{"compound": "Cu2Ni", "space_group": "Fm-3m", "method": "PBE", "lowest optical phonon at the zone centre (negative if imaginary) [cm⁻¹]": 176.5}
{"compound": "CdS", "space_group": "P63mc", "experimental value": "CdS (wurtzite, P63mc): electronic permittivity 5.31, refractive index 2.506 (at 589 nm, 293 K)", "method": "r2SCAN+D3(BJ)", "lowest optical phonon at the zone centre (negative if imaginary) [cm⁻¹]": 24.81, "mean electronic relative permittivity": 5.460, "long-wavelength refractive index (mean over directions)": 2.337}
{"compound": "hexagonal ReB2", "space_group": "P63/mmc", "system": "+1% uniaxial strain along [1-100]", "method": "r²SCAN", "lowest optical phonon at the zone centre (negative if imaginary) [cm⁻¹]": 151.1}
{"compound": "CdFMgN", "space_group": "P3m1", "system": "+3% biaxial strain in the (0001) plane", "method": "PBEsol", "lowest optical phonon at the zone centre (negative if imaginary) [cm⁻¹]": 81.22}
{"compound": "BaPbS6Sn2", "space_group": "P4/mmm", "method": "SevenNet-l3i5 (machine-learned potential)", "lowest optical phonon at the zone centre (negative if imaginary) [cm⁻¹]": -95.06}
{"compound": "cubic AlLaO3", "system": "-4.5% uniaxial strain along [111], other dimensions held", "method": "PBEsol", "lowest optical phonon at the zone centre (negative if imaginary) [cm⁻¹]": 161.8}
{"compound": "BiSbSe3", "space_group": "R3m", "method": "PBE+D3(BJ)", "lowest optical phonon at the zone centre (negative if imaginary) [cm⁻¹]": 48.67}
{"compound": "ordered Ga0.5Al0.5As", "space_group": "Pmn21", "method": "PBE", "lowest optical phonon at the zone centre (negative if imaginary) [cm⁻¹]": 72.70}